Relaxed structures from a DFT study of CH3CHOH adsorbed on Mo(110) precovered with 10.7 CO per nm²

They can include metastable forms and reference structures, such as a clean host or a free molecule. Learned potentials proposed many of the starting structures, and made any amorphous part.

A slab (C14H5Mo64O13), relaxed in rev-vdW-DF2 with the first 32 atoms held:
96
Lattice="10.9074 0 0 -3.6358 10.2836 0 0 0 27.5" pbc="T T F"
Mo 0 0 6
Mo 2.727 0 6
Mo 5.454 0 6
Mo 8.181 0 6
Mo -0.909 2.571 6
Mo 1.818 2.571 6
Mo 4.545 2.571 6
Mo 7.272 2.571 6
Mo -1.818 5.142 6
Mo 0.909 5.142 6
Mo 3.636 5.142 6
Mo 6.363 5.142 6
Mo -2.727 7.713 6
Mo 0 7.713 6
Mo 2.727 7.713 6
Mo 5.454 7.713 6
Mo 0.909 1.285 8.226
Mo 3.636 1.285 8.226
Mo 6.363 1.285 8.226
Mo 9.089 1.285 8.226
Mo 0 3.856 8.226
Mo 2.727 3.856 8.226
Mo 5.454 3.856 8.226
Mo 8.181 3.856 8.226
Mo -0.909 6.427 8.226
Mo 1.818 6.427 8.226
Mo 4.545 6.427 8.226
Mo 7.272 6.427 8.226
Mo -1.818 8.998 8.226
Mo 0.909 8.998 8.226
Mo 3.636 8.998 8.226
Mo 6.363 8.998 8.226
Mo 5.437 0.008 10.416
Mo 7.267 2.579 10.441
Mo 9.082 5.138 10.438
Mo 0.929 5.173 10.439
Mo -0.015 7.725 10.416
Mo 0.022 0.003 10.479
Mo 1.822 2.544 10.475
Mo 4.55 2.569 10.463
Mo 9.981 2.58 10.458
Mo 3.66 5.126 10.451
Mo 6.379 5.129 10.476
Mo -2.725 7.709 10.461
Mo 2.733 7.722 10.485
Mo 5.476 7.698 10.453
Mo -0.899 10.276 10.458
Mo 4.54 10.278 10.468
Mo 0.896 1.282 12.623
Mo 9.064 1.275 12.635
Mo 1.784 6.436 12.604
Mo 3.603 9.006 12.613
Mo 3.637 1.274 12.713
Mo 6.356 1.28 12.662
Mo -0.015 3.829 12.654
Mo 5.467 3.837 12.72
Mo 2.715 3.851 12.689
Mo -0.897 6.431 12.65
Mo 4.553 6.42 12.682
Mo 7.293 6.408 12.72
Mo -1.808 8.993 12.706
Mo 0.91 9 12.658
Mo 6.369 9.001 12.697
Mo 8.197 3.832 12.756
C -0.891 2.693 14.12
C 1.72 4.57 14.285
C 3.572 7.092 14.315
C 5.371 9.656 14.328
C 2.829 1.821 14.488
C 4.675 4.325 14.528
C 6.55 6.981 14.523
C -2.573 9.588 14.486
C 7.612 4.252 14.645
C -1.219 6.713 14.629
C 6.156 1.469 14.686
C 0.667 9.207 14.672
O 9.9 2.315 15.299
O 1.446 4.879 15.4
O 3.194 7.34 15.401
O 4.975 9.861 15.414
O 2.515 1.962 15.606
O -2.79 9.828 15.609
O 4.457 4.456 15.667
O 6.355 7.129 15.665
O 6.089 1.54 15.838
O 7.513 4.344 15.801
O -1.318 6.799 15.787
O 0.578 9.272 15.825
H -0.319 2.633 16.469
H -0.815 4.708 16.641
O 0.138 3.064 17.346
C -0.113 4.294 17.378
H 1.064 5.939 17.829
C 0.483 5.175 18.378
H -0.318 5.733 18.889
H 1.123 4.636 19.084

A slab (C14H5Mo64O13), relaxed in rev-vdW-DF2 with the first 32 atoms held:
96
Lattice="10.9074 0 0 -3.6358 10.2836 0 0 0 27.5" pbc="T T F"
Mo 0 0 6
Mo 2.727 0 6
Mo 5.454 0 6
Mo 8.181 0 6
Mo -0.909 2.571 6
Mo 1.818 2.571 6
Mo 4.545 2.571 6
Mo 7.272 2.571 6
Mo -1.818 5.142 6
Mo 0.909 5.142 6
Mo 3.636 5.142 6
Mo 6.363 5.142 6
Mo -2.727 7.713 6
Mo 0 7.713 6
Mo 2.727 7.713 6
Mo 5.454 7.713 6
Mo 0.909 1.285 8.226
Mo 3.636 1.285 8.226
Mo 6.363 1.285 8.226
Mo 9.089 1.285 8.226
Mo 0 3.856 8.226
Mo 2.727 3.856 8.226
Mo 5.454 3.856 8.226
Mo 8.181 3.856 8.226
Mo -0.909 6.427 8.226
Mo 1.818 6.427 8.226
Mo 4.545 6.427 8.226
Mo 7.272 6.427 8.226
Mo -1.818 8.998 8.226
Mo 0.909 8.998 8.226
Mo 3.636 8.998 8.226
Mo 6.363 8.998 8.226
Mo 5.439 0.014 10.424
Mo 4.552 2.55 10.447
Mo 6.37 5.137 10.448
Mo 0.898 5.156 10.444
Mo -0.007 7.702 10.432
Mo 2.745 7.735 10.445
Mo 5.476 7.702 10.438
Mo 0.009 0.017 10.462
Mo 2.726 0.001 10.502
Mo 1.813 2.579 10.486
Mo 7.272 2.572 10.454
Mo 9.989 2.579 10.451
Mo 3.635 5.127 10.452
Mo 9.091 5.133 10.461
Mo -2.712 7.712 10.452
Mo 4.532 10.276 10.457
Mo 2.728 3.846 12.598
Mo 0.964 8.998 12.619
Mo 3.62 8.994 12.602
Mo 0.894 1.223 12.707
Mo 3.647 1.261 12.707
Mo 6.336 1.26 12.662
Mo 9.096 1.263 12.686
Mo -0.022 3.839 12.736
Mo 5.443 3.857 12.697
Mo 8.157 3.851 12.716
Mo 1.804 6.392 12.672
Mo 4.526 6.418 12.662
Mo 7.285 6.441 12.696
Mo -0.901 6.471 12.71
Mo 6.358 8.986 12.66
Mo -1.794 9.058 12.662
C 1.223 3.161 14.229
C 4.43 4.301 14.394
C 3.727 7.098 14.389
C 5.424 9.6 14.356
C 8.62 1.906 14.55
C -0.931 4.382 14.491
C 7.219 4.368 14.461
C -1.54 7.122 14.51
C 6.554 7.09 14.471
C 1.754 0.248 14.6
C 5.786 1.608 14.584
C 1.192 6.199 14.605
H -1.472 9.467 14.602
C 1.142 9.09 14.65
O 3.024 0.985 14.803
H 2.793 1.807 15.312
O 1.57 3.077 15.374
O 4.098 4.393 15.513
O 3.558 7.37 15.512
O 5.041 9.639 15.464
O -1.097 4.485 15.638
O 7.025 4.473 15.607
O 6.394 7.213 15.621
O -1.685 7.356 15.645
O 5.576 1.736 15.717
O 8.53 2.053 15.698
O 1.072 6.104 15.751
O 1.193 9.124 15.802
C 0.901 0.268 15.865
H 0.226 1.128 15.937
H -3.33 9.632 15.916
H 1.566 0.274 16.746

A slab (C14H5Mo64O13), relaxed in rev-vdW-DF2 with the first 32 atoms held:
96
Lattice="10.9074 0 0 -3.6358 10.2836 0 0 0 27.5" pbc="T T F"
Mo 0 0 6
Mo 2.727 0 6
Mo 5.454 0 6
Mo 8.181 0 6
Mo -0.909 2.571 6
Mo 1.818 2.571 6
Mo 4.545 2.571 6
Mo 7.272 2.571 6
Mo -1.818 5.142 6
Mo 0.909 5.142 6
Mo 3.636 5.142 6
Mo 6.363 5.142 6
Mo -2.727 7.713 6
Mo 0 7.713 6
Mo 2.727 7.713 6
Mo 5.454 7.713 6
Mo 0.909 1.285 8.226
Mo 3.636 1.285 8.226
Mo 6.363 1.285 8.226
Mo 9.089 1.285 8.226
Mo 0 3.856 8.226
Mo 2.727 3.856 8.226
Mo 5.454 3.856 8.226
Mo 8.181 3.856 8.226
Mo -0.909 6.427 8.226
Mo 1.818 6.427 8.226
Mo 4.545 6.427 8.226
Mo 7.272 6.427 8.226
Mo -1.818 8.998 8.226
Mo 0.909 8.998 8.226
Mo 3.636 8.998 8.226
Mo 6.363 8.998 8.226
Mo 5.442 0.009 10.42
Mo 1.839 2.557 10.449
Mo 7.259 2.577 10.419
Mo 9.079 5.148 10.416
Mo -0.011 7.722 10.418
Mo 8.175 -0.001 10.487
Mo -0.909 2.568 10.487
Mo 4.551 2.568 10.462
Mo 0.91 5.143 10.485
Mo 3.657 5.13 10.455
Mo 6.366 5.14 10.46
Mo -2.723 7.711 10.459
Mo 2.726 7.715 10.488
Mo 5.473 7.699 10.458
Mo -3.619 10.267 10.453
Mo -0.903 10.28 10.462
Mo 9.072 1.306 12.631
Mo -0.018 3.869 12.633
Mo 1.794 6.442 12.623
Mo 3.614 9.019 12.624
Mo 0.929 1.277 12.682
Mo 3.655 1.273 12.725
Mo 6.369 1.288 12.664
Mo 2.739 3.845 12.681
Mo 5.474 3.845 12.718
Mo 8.184 3.862 12.658
Mo -0.906 6.429 12.656
Mo 4.553 6.424 12.688
Mo 7.29 6.414 12.716
Mo -1.801 8.984 12.72
Mo 0.913 9 12.663
Mo 6.372 8.994 12.688
C -0.096 1.947 14.246
C 1.773 4.582 14.269
C 3.598 7.104 14.332
C 5.406 9.659 14.332
C 2.904 1.797 14.537
C 4.766 4.338 14.559
C 6.595 6.906 14.561
C -2.508 9.507 14.551
C 6.144 1.473 14.686
C 7.983 4.047 14.667
C -1.158 6.656 14.651
C 0.697 9.171 14.684
O -0.464 2.159 15.379
O 1.449 4.888 15.376
O 3.23 7.357 15.421
O 5.04 9.917 15.42
O 2.678 1.947 15.675
O 4.567 4.471 15.7
O 6.412 7.037 15.704
O -2.698 9.659 15.693
O 6.07 1.537 15.839
O 7.94 4.109 15.828
O -1.233 6.719 15.812
O 0.621 9.22 15.839
H -0.69 4.438 16.601
H 0.221 2.514 16.762
C 0.044 4.269 17.398
O 0.522 3.106 17.545
H 0.911 6.126 17.661
C 0.428 5.353 18.289
H -0.481 5.84 18.68
H 1.102 5.026 19.087

A slab (C14H5Mo64O13), relaxed in rev-vdW-DF2 with the first 32 atoms held:
96
Lattice="10.9074 0 0 -3.6358 10.2836 0 0 0 27.5" pbc="T T F"
Mo 0 0 6
Mo 2.727 0 6
Mo 5.454 0 6
Mo 8.181 0 6
Mo -0.909 2.571 6
Mo 1.818 2.571 6
Mo 4.545 2.571 6
Mo 7.272 2.571 6
Mo -1.818 5.142 6
Mo 0.909 5.142 6
Mo 3.636 5.142 6
Mo 6.363 5.142 6
Mo -2.727 7.713 6
Mo 0 7.713 6
Mo 2.727 7.713 6
Mo 5.454 7.713 6
Mo 0.909 1.285 8.226
Mo 3.636 1.285 8.226
Mo 6.363 1.285 8.226
Mo 9.089 1.285 8.226
Mo 0 3.856 8.226
Mo 2.727 3.856 8.226
Mo 5.454 3.856 8.226
Mo 8.181 3.856 8.226
Mo -0.909 6.427 8.226
Mo 1.818 6.427 8.226
Mo 4.545 6.427 8.226
Mo 7.272 6.427 8.226
Mo -1.818 8.998 8.226
Mo 0.909 8.998 8.226
Mo 3.636 8.998 8.226
Mo 6.363 8.998 8.226
Mo -1.8 5.118 10.436
Mo 0.898 5.157 10.439
Mo -0.009 7.72 10.449
Mo 2.725 7.725 10.413
Mo 8.158 7.685 10.448
Mo 7.264 10.278 10.443
Mo 5.453 0.017 10.469
Mo -0.892 2.565 10.458
Mo 1.834 2.599 10.451
Mo 4.546 2.6 10.463
Mo 7.265 2.552 10.462
Mo 6.361 5.133 10.489
Mo 3.645 5.159 10.489
Mo 5.424 7.713 10.471
Mo -0.921 10.277 10.456
Mo 4.565 10.274 10.452
Mo 6.368 1.306 12.582
Mo 2.712 3.868 12.648
Mo 7.293 6.451 12.599
Mo 0.891 1.278 12.74
Mo 3.63 1.3 12.682
Mo 9.062 1.31 12.71
Mo 0.025 3.845 12.686
Mo 5.434 3.858 12.718
Mo 8.222 3.901 12.668
Mo 1.761 6.419 12.669
Mo 4.517 6.399 12.688
Mo -0.907 6.468 12.661
Mo -1.78 9.037 12.707
Mo 0.936 9.013 12.707
Mo 3.651 9.012 12.675
Mo 6.369 8.96 12.695
C 2.074 2.248 14.24
C 4.675 0.996 14.359
C 8.069 1.906 14.386
C 7.822 4.843 14.412
C 7.054 8.212 14.444
C -0.191 0.877 14.47
C 1.644 5.649 14.529
C 1.68 8.48 14.522
C 4.411 9.239 14.545
C 4.397 4.66 14.626
C -1.3 9.592 14.609
C -0.533 3.826 14.655
C -0.967 6.828 14.674
H 4.262 6.895 14.751
O 5.467 3.752 14.903
H 3.458 4.184 14.936
C 4.592 5.988 15.333
O 2.211 2.451 15.408
H 5.182 2.929 15.376
O 5.019 1.056 15.49
O 7.718 2.045 15.495
O 7.698 5.122 15.54
O 10.566 0.758 15.622
H 5.633 6.13 15.636
O 7.232 7.958 15.572
O 1.629 5.424 15.674
O 1.845 8.352 15.669
O 4.585 9.336 15.692
O -1.162 9.798 15.74
O -0.674 3.746 15.797
O -0.951 6.911 15.823
H 3.938 6.061 16.218
